Computed values

* amorphous InGaZnO4 (cooled at 270 K/ps), O atom (bonded to 2 In and 1 Ga; 3.09 Å from the defect) at an O vacancy holding one H (charge -1; as H on metal; the missing O was bonded to 2 In and 1 Zn; nearest metals In at 1.9 Å, In at 2.0 Å, In at 2.6 Å, Ga at 3.2 Å and Ga at 3.3 Å): HSE06 on r²SCAN geometries (remark: such values missed their lab check; a learned potential made the glass; metals trap two of the electrons, and in HSE06 such forms are almost never as stable as charge +1; includes a lasting rearrangement of the glass) ¹⁷O C_Q 5.14 MHz